Simulation summary

BaMg3TiN4 in Cm | DFT (r2SCAN) | elastic constant C44: 73.1 GPa | elastic constant C55: 75.8 GPa | elastic constant C66: 84.9 GPa | elastic constant C15: 0.6 GPa | elastic constant C25: -2.5 GPa | elastic constant C35: -11.7 GPa
RbBiO2 in C2/c | DFT (r2SCAN) | frequency of the highest polar LO mode: 593 cm^-1
pyrochlore La2Sn2O7, valence-band holes | HSE06 + spin-orbit coupling | Seebeck coefficient (1e+18 cm⁻³ doping, 300 K): 676 μV/K | Seebeck coefficient (1e+19 cm⁻³ doping, 300 K): 479 μV/K | Seebeck coefficient (1e+20 cm⁻³ doping, 300 K): 286 μV/K | Seebeck coefficient (1e+21 cm⁻³ doping, 300 K): 118 μV/K
Mn2CrSe6 in C2/m | r2SCAN+rVV10 (remark: without LO-TO splitting) | highest Γ-point phonon frequency: 290 cm^-1
ordered FeSe1.5S0.5 in Pm | DFT (r2SCAN) | max. thickness-shear k²: 0.0 % | maximum clamped-film piezoelectric constant e31,f: 0.17 C/m² | maximum energy harvesting figure of merit: 0.13 GPa
IrP3O9 in P-1, at 600 K | DFT (r2SCAN) | intragrain lattice thermal conductivity along a for a grain size of 100 nm: 2.0 W/mK | intragranular κ_lat along the b axis (grain size 100 nm): 2.3 W/mK | lattice contribution to the thermal conductivity along c within one grain of size 100 nm: 2.1 W/mK
BaAuSeF in Cmme | DFT (r2SCAN) | dimensionless Fröhlich hole–LO-phonon coupling strength: 2.0 | dimensionless Fröhlich coupling strength for conduction electrons: 1.9
TbCrTeO6 in P-31c | r2SCAN+U (remark: 4f levels left out) | computed VBM–CBM gap: 3.20 eV
graftonite Fe3(PO4)2 in P21/c | r2SCAN+U and HSE06 | position of the strongest infrared absorption band: 1004 cm^-1 | absolute infrared intensity of the most intense band: 1479 km/mol | sum of infrared (IR) band intensities: 8864 km/mol | frequency of the highest polar LO mode: 1170 cm^-1
Ca2Mg2As2O in I4/mmm | r2SCAN + spin-orbit coupling | a-axis Seebeck coefficient αa (undoped, T = 900 K): -389 μV/K | intrinsic Seebeck coefficient along the c axis at 900 K: -149 μV/K
BiMnInO6 in P-31c, T = 300 K | r2SCAN+U | 100 × F_cubic/F_harmonic at classical thermal displacements: 14 | percentage contribution of four-phonon processes to the scattering of heat-carrying phonons: 3 | coherences' conductivity κC as a percentage of total lattice thermal conductivity: 3
Cs3BiO3 in P213, T = 300 K | r2SCAN+rVV10 | cutoff frequency for 50% of the phonon heat transport: 20 cm^-1 | cutoff frequency for 90% of the phonon heat transport: 61 cm^-1